At the r2SCAN meta-GGA level, a (112) slab of As3Ca2Rh4Sc (P-4m2) (As-terminated, with Rh beneath) shows an E_surf of 0.98 J/m^2.
At the r2SCAN meta-GGA level, the (001) surface of La5Sn3O (I4/mcm) (ending in half a plane of SnO over 2 La) shows an E_surf of 0.96 J/m^2.
At the r2SCAN meta-GGA level, the (110) surface of C15 LaPt2 (Fd-3m) (ending in half a plane of LaPt over Pt) shows an E_surf of 1.38 J/m^2.
According to r2SCAN meta-GGA, a (110) slab of Ge4Y5 (Cmce) (terminated by half a layer of Y, with Y and Ge beneath) has an E_surf of 1.30 J/m^2.